Simulation summary

r²SCAN gives La3Pd8Cu (Cm) a lattice constant a of 9.436 Å, a lattice constant b of 5.448 Å and a lattice constant c of 9.491 Å. r²SCAN gives the As_Ge defect in Ba5Ge2Bi (Fmmm) (site fraction 1/8) a lattice constant a of 12.39 Å, a lattice constant b of 12.99 Å, a lattice constant c of 16.00 Å, a mean distance from the doped site to its nearest neighbour of 3.256 Å and a change in volume per atom of 0.155 %.